Calculated properties

Task: estimate the r2SCAN+U result for Ni3GeV4O16 in C2/m (remark: the magnetic order is undecided).
Answer: net spin moment 0.17 μB per atom